r²SCAN predicts that CdIn5Ga2As6Sb2 (Cm) (middle pair) has a unit cell dimension a of 14.98 angstrom, a b lattice parameter of 16.98 angstrom, a unit-cell parameter c of 8.682 angstrom and a shortest Cd···Cd pair distance d$_{min}$ of 5.885 angstrom.
r²SCAN gives tetragonal Nb$_5$Ru (P4/mmm) a unit cell dimension a of 3.241 angstrom and a unit-cell parameter c of 9.819 angstrom.
GGA-PBEsol gives a slab model of the (100) surface of CrCo$_5$ (parent-cubic {110} orientation, with a thickness of about 7 Å) (remark: doubtful) a unit cell dimension a of 3.447 angstrom, a b lattice parameter of 4.890 angstrom, an average nearest-neighbor distance ⟨d$_{NN}$⟩ of 2.358 angstrom and a thickness excluding van der Waals radii of 5.912 angstrom.
GGA-PBEsol gives Fe9CoPt2 (P4/mmm) a unit cell dimension a of 4.019 angstrom and a unit-cell parameter c of 8.948 angstrom.
r²SCAN gives Cd incorporated on the Ga sublattice in rhombohedral perovskite LaGaO$_3$ (on 1 of 6 sublattice sites) a unit cell dimension a of 5.601 angstrom, a unit-cell parameter c of 13.50 angstrom, an average distance from the impurity site to the 6 nearest atoms of 2.155 angstrom and a per-atom volume change ΔV/V$_0$ of 3.739 %.
GGA-PBEsol predicts that FeCo4Al3 (P4/mmm) has a unit cell dimension a of 2.826 angstrom, a unit-cell parameter c of 11.25 angstrom, a mass per unit volume of 6.885 g/cm3, an average nearest-neighbor distance ⟨d$_{NN}$⟩ of 2.434 angstrom and a closest atom–atom distance of 2.410 angstrom.
GGA-PBEsol predicts that Ir3Co (P-6m2) has a unit cell dimension a of 2.690 angstrom, a unit-cell parameter c of 8.503 angstrom, a mass per unit volume of 19.80 g/cm3, an average nearest-neighbor distance ⟨d$_{NN}$⟩ of 2.588 angstrom and a closest atom–atom distance of 2.554 angstrom.
r²SCAN gives hexagonal Hf$_2$Zr$_3$Sb$_3$ (P6$_3$/mcm) a unit cell dimension a of 8.455 angstrom and a unit-cell parameter c of 5.738 angstrom.
GGA-PBEsol predicts that V substituting for Mo in Hf2MoO6 (P-1) (1 in 4) has a unit cell dimension a of 3.272 angstrom, a b lattice parameter of 4.055 angstrom, a unit-cell parameter c of 7.823 angstrom, an average distance from the impurity site to the 6 nearest atoms of 1.994 angstrom and a per-atom volume change ΔV/V$_0$ of -0.876 %.
GGA-PBEsol gives tetragonal AgCd$_2$TlS$_4$ (I-42m) a unit cell dimension a of 5.853 angstrom, a unit-cell parameter c of 11.60 angstrom, a mass per unit volume of 5.558 g/cm3, an average nearest-neighbor distance ⟨d$_{NN}$⟩ of 2.514 angstrom and an average distance from Cd to its 4 nearest neighbors of 2.529 angstrom.
GGA-PBEsol predicts that Au incorporated on the Cu sublattice (14-fold site) in orthorhombic Ir$_3$CoCu$_2$Al$_6$ (Pmm2) (on 1 of 8 sublattice sites) has a unit cell dimension a of 2.927 angstrom, a b lattice parameter of 4.219 angstrom, a unit-cell parameter c of 12.69 angstrom, an average distance from the impurity site to the 14 nearest atoms of 2.798 angstrom and a per-atom volume change ΔV/V$_0$ of 0.852 %.
r²SCAN gives tetragonal Ga$_5$AlSn (P4/mmm) a unit cell dimension a of 4.066 angstrom and a unit-cell parameter c of 8.324 angstrom.